- Be4 C6 K6 O19 (R-3): r2SCAN elastic tensor component C11 48.1 GPa, elastic tensor component C12 20.5 GPa, elastic tensor component C13 25.6 GPa, elastic tensor component C33 42.3 GPa, elastic tensor component C44 11.6 GPa, elastic tensor component C14 -3.1 GPa
- Ag3 F7 Mn1 (Cm): r²SCAN+U elastic tensor component C11 84.3 GPa, elastic tensor component C12 54.6 GPa, elastic tensor component C13 47.8 GPa, elastic tensor component C22 83.0 GPa, elastic tensor component C23 44.6 GPa, elastic tensor component C33 67.8 GPa
- Co1 O5 Sb1 Sr1 (C2/c): r²SCAN+U (remark: elastically unstable) elastic tensor component C46 39.5 GPa
- In1 La2 Ru2 (C2/c): r2SCAN elastic tensor component C46 6.4 GPa
- Mg4 Pt1 Rh1 Si2 (P-6m2): r2SCAN elastic tensor component C11 246 GPa, elastic tensor component C12 105 GPa, elastic tensor component C13 38.8 GPa, elastic tensor component C33 143 GPa, elastic tensor component C44 66.1 GPa
- HgI3 (C2): r²SCAN+rVV10 elastic tensor component C44 8.0 GPa, elastic tensor component C55 6.3 GPa, elastic tensor component C66 5.8 GPa, elastic tensor component C15 8.5 GPa, elastic tensor component C25 -1.0 GPa, elastic tensor component C35 -0.7 GPa
- Cr1 P2 V1 (Pmc21): r2SCAN elastic tensor component C11 191 GPa, elastic tensor component C12 56.8 GPa, elastic tensor component C13 38.1 GPa, elastic tensor component C22 232 GPa, elastic tensor component C23 68.1 GPa, elastic tensor component C33 195 GPa
- Cu1 Fe2 Ni2 (C2/m): r2SCAN elastic tensor component C11 302 GPa, elastic tensor component C12 174 GPa, elastic tensor component C13 108 GPa, elastic tensor component C22 232 GPa, elastic tensor component C23 143 GPa, elastic tensor component C33 291 GPa
- In6 La1 Pt4 (I-42m): r2SCAN elastic tensor component C11 194 GPa, elastic tensor component C12 58.0 GPa, elastic tensor component C13 63.1 GPa, elastic tensor component C33 206 GPa, elastic tensor component C44 49.4 GPa, elastic tensor component C66 39.9 GPa
- Ag1 Ca3 Ga3 (C2/m): r2SCAN elastic tensor component C44 30.3 GPa, elastic tensor component C55 18.2 GPa, elastic tensor component C66 27.4 GPa, elastic tensor component C15 -5.3 GPa, elastic tensor component C25 3.8 GPa, elastic tensor component C35 3.6 GPa
- B2 Ba1 O6 Pb1 (R-3): r2SCAN elastic tensor component C11 182 GPa, elastic tensor component C12 76.6 GPa, elastic tensor component C13 72.0 GPa, elastic tensor component C33 102 GPa, elastic tensor component C44 31.8 GPa, elastic tensor component C14 14.2 GPa
- CrB (Pnma): r2SCAN elastic tensor component C11 359 GPa, elastic tensor component C12 99.0 GPa, elastic tensor component C13 108 GPa, elastic tensor component C22 468 GPa, elastic tensor component C23 73.6 GPa, elastic tensor component C33 428 GPa
- Ti5Ta4Nb (C2/m): r2SCAN elastic tensor component C11 185 GPa, elastic tensor component C12 127 GPa, elastic tensor component C13 118 GPa, elastic tensor component C22 178 GPa, elastic tensor component C23 120 GPa, elastic tensor component C33 177 GPa
- C4 Ga1 Nb6 (Cmcm): r2SCAN elastic tensor component C11 424 GPa, elastic tensor component C12 171 GPa, elastic tensor component C13 146 GPa, elastic tensor component C22 382 GPa, elastic tensor component C23 155 GPa, elastic tensor component C33 405 GPa
- Ag2 Al1 O4 Sc1 (P-3m1): r2SCAN elastic tensor component C11 239 GPa, elastic tensor component C12 84.4 GPa, elastic tensor component C13 79.8 GPa, elastic tensor component C33 428 GPa, elastic tensor component C44 13.2 GPa, elastic tensor component C14 -1.7 GPa
- Ag4ScF7 (C2/m): r2SCAN (remark: elastically unstable) elastic tensor component C44 2.2 GPa, elastic tensor component C55 7.1 GPa, elastic tensor component C66 -32.0 GPa, elastic tensor component C15 -2.6 GPa, elastic tensor component C25 -4.6 GPa, elastic tensor component C35 -12.4 GPa
- Al12 Pd1 Sc4 (Im-3m): r2SCAN elastic tensor component C11 186 GPa, elastic tensor component C12 52.3 GPa, elastic tensor component C44 66.8 GPa
- Sc6AsS5 (C2/m): r2SCAN elastic tensor component C44 82.2 GPa, elastic tensor component C55 81.4 GPa, elastic tensor component C66 60.5 GPa, elastic tensor component C15 -28.7 GPa, elastic tensor component C25 29.3 GPa, elastic tensor component C35 -0.7 GPa
- B6 Mn1 O18 Sr6 Y1 (P-1): r²SCAN+U elastic tensor component C45 3.3 GPa, elastic tensor component C46 2.8 GPa, elastic tensor component C56 4.6 GPa
- N2 O6 Pd1 (P21/c): r²SCAN+rVV10 elastic tensor component C46 -0.8 GPa
- Au4 Mg1 Sc1 (C2/m): r2SCAN elastic tensor component C11 199 GPa, elastic tensor component C12 101 GPa, elastic tensor component C13 90.4 GPa, elastic tensor component C22 132 GPa, elastic tensor component C23 104 GPa, elastic tensor component C33 143 GPa
- K3SbO4 (P2/c): r2SCAN elastic tensor component C11 116 GPa, elastic tensor component C12 15.2 GPa, elastic tensor component C13 38.3 GPa, elastic tensor component C22 99.5 GPa, elastic tensor component C23 35.9 GPa, elastic tensor component C33 113 GPa
- Al2 Se2 Sr1 Te2 (Cccm): r²SCAN+rVV10 elastic tensor component C11 87.0 GPa, elastic tensor component C12 19.3 GPa, elastic tensor component C13 14.6 GPa, elastic tensor component C22 47.7 GPa, elastic tensor component C23 13.8 GPa, elastic tensor component C33 54.5 GPa
- Mn5 Pd1 S8 (F-43m): r2SCAN elastic tensor component C11 90.1 GPa, elastic tensor component C12 70.3 GPa, elastic tensor component C44 35.3 GPa
- Cu1 F6 Ti1 (P-1): r2SCAN elastic tensor component C11 56.4 GPa, elastic tensor component C12 -12.1 GPa, elastic tensor component C13 22.9 GPa, elastic tensor component C22 44.9 GPa, elastic tensor component C23 22.5 GPa, elastic tensor component C33 88.5 GPa
- Bi1 Fe1 Ni2 O6 (R3): r²SCAN+U elastic tensor component C11 299 GPa, elastic tensor component C12 139 GPa, elastic tensor component C13 124 GPa, elastic tensor component C33 252 GPa, elastic tensor component C44 83.5 GPa, elastic tensor component C14 -0.3 GPa
- Ge1 Ni1 (P63/mmc): r2SCAN elastic tensor component C11 201 GPa, elastic tensor component C12 146 GPa, elastic tensor component C13 109 GPa, elastic tensor component C33 269 GPa, elastic tensor component C44 101 GPa
- Y2Au3Ge (Pmm2): r2SCAN elastic tensor component C11 114 GPa, elastic tensor component C12 68.6 GPa, elastic tensor component C13 53.3 GPa, elastic tensor component C22 189 GPa, elastic tensor component C23 119 GPa, elastic tensor component C33 195 GPa
- Ag1 Bi6 Pt1 (R-3): r²SCAN+rVV10 elastic tensor component C11 81.3 GPa, elastic tensor component C12 58.8 GPa, elastic tensor component C13 45.5 GPa, elastic tensor component C33 40.8 GPa, elastic tensor component C44 17.9 GPa, elastic tensor component C14 -3.7 GPa
- Au2 La1 Ni1 (Cmcm): r2SCAN elastic tensor component C44 33.4 GPa, elastic tensor component C55 54.3 GPa, elastic tensor component C66 32.2 GPa
- O8 Ti1 V3 (P1): r²SCAN+U elastic tensor component C11 250 GPa, elastic tensor component C12 109 GPa, elastic tensor component C13 121 GPa, elastic tensor component C22 249 GPa, elastic tensor component C23 154 GPa, elastic tensor component C33 269 GPa
- Cr2 Na2 O7 (P-1): r2SCAN elastic tensor component C24 -1.1 GPa, elastic tensor component C25 -1.1 GPa, elastic tensor component C26 1.2 GPa, elastic tensor component C34 5.7 GPa, elastic tensor component C35 -2.7 GPa, elastic tensor component C36 -5.4 GPa